DFT results

Mn5FeCo6 in Cmmm
functional: PBEsol
formation energy: 0.01 eV per atom